r²SCAN run on rhombohedral manganese disulfide (MnS₂) (R-3m), (0001) plane strained biaxially by +3.6%, remaining dimensions unchanged finished: largest single-site spin moment (m_max) = 3.253 μB; vs experimental value: unstrained MnS2 (pyrite, Pa-3): ordered moment 5 μB (for Mn)